DFT results

Within r2SCAN, ordered MnSn₀.₅Ge₀.₅ (space group P1) is found to have a calculated band-gap energy of 0.00 eV.